EAM (force field) predicts that PdCoPt6Fe8 (P-1) has a volume of 12.6 Å³ per atom.
PBEsol gives AlB2-type YB2 a density of states within about 0.4 eV of the Fermi level of 0.341 states/eV per atom.
SG4 predicts that Bi5As3Te6 (Pm) has a volume of 30.1 Å³ per atom.
r²SCAN+rVV10 predicts that Ag4CuNiIr (Cm) has a density of states within about 0.4 eV of the Fermi level of 0.728 states/eV per atom.
HSE12s predicts that a (110)-oriented film of NiTiGe (thickness ≈ 8 Å, indices referred to the ordered cell, Si substituted for the outermost Ge) has a calculated band gap of 0.38 eV.
TASK gives Ge at the vanadium position (Ge_{V}) in VAlO4 (C2/m) (site fraction 1/6) a net spin moment of the cell of 1 μB and a largest spin moment on one atom of 0.686 μB.
PBEsol gives a neutral H interstitial defect (H_{i}) in HgCdBeTe3 (Cm) (supercell of 36 atoms) a calculated widest gap near the Fermi level of 0.636 eV and a calculated gap between filled and empty levels of 0.000 eV.
PET-MAD-S 1.6 (machine-learned potential) gives C substituting for B in AlB2-type MgB2 (P6/mmm) (1 in 48) a substitution energy of -0.11 eV.
HSE06 predicts that Ga2Se5 (I4/m) has a volume of 25.5 Å³ per atom.
AM05 gives W2Mo4Si3 (C2) a volume of 17.2 Å³ per atom.
r²SCAN+rVV10 gives the (010) facet of PbCsAs (R3m) (film thickness 19.6 Å) a surface energy of 0.43 J/m².
PET-OMAD-S (machine-learned potential) gives Bi at the Se position (Bi_{Se}) (site 6 of 9) in Sn3Ti2SSe9 (P1) (site fraction 1/18) (remark: doubtful: it includes the strain energy of another functional's geometry) a substitution energy of 0.14 eV.
HISS predicts that a neutral Ni interstitial in ZrNiSi (Pnma) (24-atom cell) (remark: doubtful: the average over energy may be far from the value at the Fermi level itself, and can even change the other way) has a density of states within about 0.4 eV of the Fermi level of 0.270 states/eV per atom.
PBEsol+SOC gives the (100) facet of Bi2U (P4/nmm) (film thickness 11.0 Å) (remark: not the ground state) a density of states within about 0.2 eV of the Fermi level of 2.085 states/eV per atom, a largest spin moment on one atom of 1.939 μB and a largest orbital moment on one atom, in size of 3.147 μB.
r2SCAN predicts that WTiSi (Pnma) has a volume of 15.2 Å³ per atom.
PBEsol predicts that Br at the S position (Br_{S}) (site 2 of 2) in Y6As2PS3 (P-1) (site fraction 1/9) has a substitution energy of 1.81 eV.
HSE06 predicts that a (10-10)-oriented film of Ag6LaSr2 (~14 Å slab cut parallel to {11-20} of the hexagonal parent structure, with Cu occupying the outermost Ag sites) has a work function of 2.93 eV.
HSE06 predicts that Sn8PdAgNi4 (C2/m) has a formation energy of -0.26 eV per atom.
r2SCAN predicts that Na at the Nb position (Na_{Nb}) in RhNb (P4/mmm) (site fraction 1/16) has a density of states within about 0.4 eV of the Fermi level of 0.836 states/eV per atom.
HSE06 predicts that the (0001) facet of NpCl3 (P63/m) (film thickness 8.4 Å) has an ionization potential of 6.17 eV.
r2SCAN predicts that a neutral Au antisite on the Zn site (Au_{Zn}) (site 4 of 7) in Zn13Au3 (Amm2) (supercell of 32 atoms) has a mean outward shift of the defect site's first shell of neighbours of 0.033 Å and a largest shift of a host atom of 0.103 Å.
rev-vdW-DF2 gives a neutral B antisite on the C site (B_{C}) (site 1 of 3) in BeB2C2 (Pmmn) (40 atoms per supercell, pure elements as reference) (remark: doubtful: it includes the strain energy of another functional's geometry) a formation energy of 2.39 eV.
PBEsol predicts that a neutral Ge interstitial in BaMg4Ge3 (P4/mmm) (32-atom cell) has a density of states within about 0.4 eV of the Fermi level of 0.237 states/eV per atom.
HSE06 gives a (10-10) film of Pt3GeBi5 (about 11 Å thick (on the ordered crystal's own axes), with Sb for the outermost Bi) a calculated band gap of 0.00 eV.